LAK on r2SCAN geometries gives a Ga atom (bonded to 5 O; 3.91 Å from the defect) at interstitial H (charge -1; as H on metal; nearest metals Zn at 1.7 Å, Zn at 1.9 Å, In at 2.2 Å, Ga at 2.7 Å and Ga at 3.1 Å) in amorphous phase of InGaZnO₄ (3 K/ps quench) (remark: such values missed their lab check; a learned potential made the glass; usually not the lowest form at this charge; includes a lasting rearrangement of the glass) a gallium-71 quadrupolar coupling C_Q of -16.8 MHz.